First-principles data

Compound	Symmetry	System	Functional	Remark	Result
F on Te's site in free-standing monolayer 2H-MoTe2	-	-	dielectric-dependent range-separated hybrid r2SCAN	the defect holds the carrier little better than the perfect sheet does; such values missed their lab check	transition level above valence band (0/-1) 1.70 eV; transition level below conduction band (0/-1) 0.21 eV; transition level relative to the vacuum level (0/-1) -3.70 eV
amorphous mixed oxide of indium, gallium and zinc in the atomic proportions 2:1:1	-	metal atom (of those within 4 Å) whose 1s level changes most at an O vacancy (charge +2)	LAK on r2SCAN geometries	such values missed their lab check, which had only other elements; a learned potential made the glass; some sites include a lasting rearrangement of the glass	size of the quadrupole coupling C_Q of ¹¹⁵In (mean over 13 sites where that is In) 297 MHz; size of the quadrupole coupling C_Q of ¹¹⁵In (lowest of 13 sites where that is In) 163 MHz; size of the quadrupole coupling C_Q of ¹¹⁵In (highest of 13 sites where that is In) 460 MHz; scatter (1σ) of the size of the quadrupole coupling C_Q of ¹¹⁵In (over 13 sites where that is In) 102 MHz; size of the quadrupole coupling C_Q of ¹¹⁵In (mean over the 6 sites where it's bonded to 4 O) 319 MHz; size of the quadrupole coupling C_Q of ¹¹⁵In (mean over the 5 sites where it's bonded to 5 O) 293 MHz
vacant O site in low-density amorphous InGaZnO₄ (mass density 5.53 g/cm³)	-	structure 2, 168 atoms per cell	HISS + transition-state theory with r2SCAN prefactors	a learned potential made the glass; not checked against measurements	log10 of the defect's diffusivity in cm²/s (charge +2, at 100 °C) -24.3; log10 of the defect's diffusivity in cm²/s (charge +2, at 200 °C) -19.2; log10 of the defect's diffusivity in cm²/s (charge +2, at 300 °C) -15.8; log10 of the defect's diffusivity in cm²/s (charge +2, at 400 °C) -13.4
aqueous conversion of [Sb(C2H4NO2)(OH)2(H2O)] (roughly square pyramidal, singlet, ligand bound by 1 amine N and 1 carboxyl O) to [Sb(C2H4NO2)(OH)2] (seesaw, singlet, ligand bound by 1 amine N and 1 carboxyl O)	-	balanced by liquid water; ligand, in any protonation state: glycinate	r2SCAN-D4/SMD//B3LYP-D4 with no outer waters	not checked against measurements	standard Gibbs energy change at 25 °C -9.4 kJ/mol
a Si dangling bond (backed by two Si and one O) near the interface of Al-doped HfO2/SiO2 on Si(001)	-	0.5 Å into the Si from interface 1, the upper (001) face of Si against SiO2, total charge 0, reaction: Si• + H2 → Si-H + H	DFT-HSE06	one path at one site in one model; this method missed its lab check	energy of the initial state relative to the neutral dangling bond alone and H2 in the gas 0.11 eV; energy of the transition state relative to the neutral dangling bond alone and H2 in the gas 1.02 eV; energy of the final state relative to the neutral dangling bond alone and H2 in the gas 0.99 eV; reaction energy from separated reactants to separated products 0.89 eV
bare Cu(111) slab	-	Cl atom (bonded to Ga) of intact adsorbed GaCl, areal coverage of 1.14 per square nanometer	PBEsol ΔSCF on r2SCAN+rVV10 geometries	its lab check passed, but had no case like this	core-level Cl 2p3/2 binding energy (from the Fermi level, calibrated to one measured line) 198.56 eV
SiOCH model surface of methylated a-SiO₂ (2.8 Si-CH₃/nm², 1.4 OH/nm²)	-	reaction O-H* + SiMe3(NHSiMe3) → O-SiMe3* + SiMe3(NH2) (SiMe3(NHSiMe3) = hexamethyldisilazane), 1.45 nm² periodic slab, gas held at 10 Pa	transition-state theory on HSE06-D3(BJ)//r2SCAN+rVV10	r2SCAN+rVV10 missed its lab check on sticking probabilities; one patch of a glass that a learned potential made; the slab may have a lower form	log10 of the net rate per site in s⁻¹, ignoring competing reactions (150 °C) -1.0; log10 of the net rate per site in s⁻¹, ignoring competing reactions (250 °C) -1.4; log10 of the net rate per site in s⁻¹, ignoring competing reactions (350 °C) -1.7; log10 of the net rate per site in s⁻¹, ignoring competing reactions (450 °C) -1.9
zinc-blende SiGe	F-43m	B on Ge's site next to a vacancy of Si, an ordered alloy, net spin 2 μB at charge -1 and 1 μB at charge -2	DD-r2SCAN	the spin is unsure; the pair isn't bound at some charges; the carrier changes its orbital on the way; from an extrapolated curve; such barriers missed their lab check, and real ones can be far lower	classical capture barrier from the configuration-coordinate curves (electron capture at charge -1) 0.01 eV; classical capture barrier from the configuration-coordinate curves (hole capture at charge -2) 0.85 eV
gaseous Ta(SH)3	-	name: tris(sulfanyl)tantalum	ωB97M-V//ωB97X-D3(BJ)	-	Ta 5d share of the extra electron's orbital in the rearranged anion 80 %; S 3p share of the extra electron's orbital in the rearranged anion 8 %; H 1s share of the extra electron's orbital in the rearranged anion 4 %; share of the extra electron's orbital in the rearranged anion that lies outside the free atoms' occupied shells 4 %; root-mean-square radius of the extra electron's orbital in the rearranged anion 1.6 Å
breaking of the Si-N bond by HF₂⁻(aq) in SiN_x modeled as the cluster Si(NH₂)₂(OH)-NHSiH₃	-	3 additional explicit water molecules, 1 M etchant, associative mechanism	ωB97M-V/SMD//B3LYP-D4	this method missed its lab check; in ωB97M-V/SMD it lies below a neighboring minimum, so is no barrier from that side	Gibbs energy of the second transition state relative to the separated reactants (H transfer, 25 °C) 40.2 kJ/mol; Gibbs energy of the third transition state relative to the separated reactants (H transfer, 25 °C) 42.5 kJ/mol; Gibbs energy of the fourth transition state relative to the separated reactants (Si-N breaks, 25 °C) 2.7 kJ/mol
gas-phase dissociative ionization e⁻ + BH2(iPr) → BH2 + iPr⁺ + 2 e⁻	-	-	B2GP-PLYP-D3(BJ)//ωB97X-D3(BJ)	not checked against measurements	thermochemical threshold energy at 0 K 11.40 eV
bilayer of a-HfO₂ on top of a-In₃GaZn₂O₈	-	Zn atom (bonded to 4 O at 1.93 to 2.02 Å; 7.0 Å into the amorphous In3GaZn2O8 from the interface) in a stack	HSE06 ΔSCF	atoms' shifts narrowly missed their lab check; one small model of the interface	core-level Zn 2p binding-energy shift (relative to the mean line inside the amorphous In3GaZn2O8) 0.03 eV
La₃ZrSb₅	#193	r2SCAN lattice parameters and atomic positions	PBEsol + Boltzmann transport with a constant mean free path	not checked against measurements; without dispersion, so weakly bound layers or chains may lie too far apart	transverse orbital magnetoresistance Δρ/ρ (averaged over three axes, with field times mean free path at 100 T nm) 4.0 %; transverse orbital magnetoresistance Δρ/ρ (averaged over three axes, with field times mean free path at 1000 T nm) 61 %; longitudinal orbital magnetoresistance Δρ/ρ (averaged over three axes, with field times mean free path at 100 T nm) 2.6 %; longitudinal orbital magnetoresistance Δρ/ρ (averaged over three axes, with field times mean free path at 1000 T nm) 33 %
a 4-atom Sn cluster on graphene	-	lowest form found, unreacted with the surface	r2SCAN+rVV10	this method missed its lab check	binding energy per atom against isolated adatoms (positive if bound) 2.00 eV; energy to detach one atom as an isolated adatom 3.24 eV; binding energy per atom against free atoms (positive if bound) 2.46 eV; energy to split into adsorbed clusters of 2 and 2 atoms 3.93 eV
C49 hafnium disilicide	#63	crystal structure from r2SCAN, cell edges c, a, b in order of increasing length	HSE06 + Boltzmann transport with a constant relaxation time	the same calculation in r2SCAN missed its lab check on Hall coefficients for a constant mean free path; so anisotropic that a polycrystal's value can lie far from the mean	ordinary weak-field Hall coefficient at 295 K (negative if electron-like) (field along a) -16.9 ×10⁻¹⁰ m³/C; ordinary weak-field Hall coefficient at 295 K (negative if electron-like) (field along b) -1.86 ×10⁻¹⁰ m³/C; ordinary weak-field Hall coefficient at 295 K (negative if electron-like) (field along c) -20.1 ×10⁻¹⁰ m³/C; ordinary weak-field Hall coefficient at 295 K (negative if electron-like) (averaged over directions) -13.0 ×10⁻¹⁰ m³/C
PSG with a 1:8 P:Si atomic ratio (modeled as Si₃₂P₄O₇₄)	-	reaction P-O + H2 → P-H + H-O of one molecule with one P-O bond, one representative 1.55 Å P–O bond in a 145° P–O–Si linkage, with 4 O ligands on the attacked P and 1 P and 1 Si on the leaving O	rev-vdW-DF2 on r2SCAN+rVV10 geometries	not checked against measurements; the glass is a bond-switching model	energy of the molecule beside the bond before it reacts (relative to the free gas and the empty glass) 0.21 eV